Computed values

compound  symmetry  case  functional  result
Sc4Au3Cu  P4/mmm  -0.75% biaxial strain in the (001) plane  mBEEF  electronic DOS in a window of about ±0.2 eV centered on the Fermi energy 0.605 states/eV per atom
TiV2W  Immm, No. 71  -  PBEsol  electronic DOS in a window of about ±0.2 eV centered on the Fermi energy 1.351 states/eV per atom; mean magnitude of the group velocity on the Fermi surface 3.204 10⁵ m/s; G_VRH 68.70 GPa; E_VRH 184.2 GPa; ν_VRH 0.341; polycrystalline P-wave velocity 5.450 km/s